First-principles data

[PBE+D4] TlGaSSe, 2D sheet (remark: doubtful): conduction band minimum below the vacuum level = 5.29 eV
[HSEsol] WSSe, 2D sheet (remark: doubtful): conduction band minimum below the vacuum level = 3.14 eV